Simulation summary

Calculations on a C vacancy near the SiO2/4H-SiC(1-100) interface (2.0 Å into the 4H-SiC from interface 1, at a site bonded to 4 Si) with r2SCAN (remark: one site in one model; shallow levels aren't counted; the defect moves or rebonds away from this site; includes a wider rearrangement of the stack) yield a stable charge state at the VBM of 4H-SiC of 2 e and a stable defect charge in the n-type limit (EF = E_CBM) of 4H-SiC of -2 e.